compound & case & method & remark & result \\
\hline
Al(Me-amd)I2(a) → AlI₂(a) + Me-amd(a) over NiAl(110) with Al/Ni termination & Me-amd: N,N'-dimethylacetamidinate & harmonic transition-state theory on RPBE//rev-vdW-DF2 & the reactant is unbound in this method, so this means little & 200 °C forward rate constant, log10(k/s⁻¹) 8.0; 300 °C forward rate constant, log10(k/s⁻¹) 8.8; 400 °C forward rate constant, log10(k/s⁻¹) 9.4 \\
amorphous InGaZnO4 (cooled at 270 K/ps) & O atom (bonded to 2 In and 2 Zn at 1.93 to 2.13 Å), defect-free, quenched sample 7 & LAK on r2SCAN geometries & such values missed their lab check; a learned potential made the glass & ¹⁷O NMR quadrupolar coupling parameter C_Q 2.95 MHz \\
amorphous indium gallium zinc oxide with an atomic ratio of In:Ga:Zn = 2:1:2 & O atom (of a hydroxyl; neighbours In at 2.21 Å (which has 6 O), In at 2.32 Å (6 O), In at 2.34 Å (5 O); H at 0.993 Å; 0.99 Å from the defect) at interstitial H (charge +1; as a hydroxyl; nearest metals In at 2.5 Å, Ga at 2.7 Å, In at 2.7 Å, In at 2.9 Å and Ga at 2.9 Å) & HSE06 ΔSCF on r2SCAN geometries & a learned potential made the glass; without the cell's charged background, about 0.2 eV higher per unit of positive charge & XPS chemical shift ΔEb of the O 1s level relative to its mean in the defect-free film 1.60 eV \\
cluster of 3 rhodium atoms on the (101) face of α-cristobalite SiO₂ bearing 4.9 silicon-bound CH₃ groups per square nanometer & energetically preferred 3D or upright adsorption geometry & r2SCAN+rVV10 & - & minimum Rh–Rh distance within the cluster 2.36 Å; shortest bond length to surface H 2.06 Å; net Bader charge of the cluster 0.00 e; net spin magnetisation of the cluster by Hirshfeld partitioning 3.0 μ_B; E_adh, frozen free-cluster reference (positive = bound) 1.39 eV \\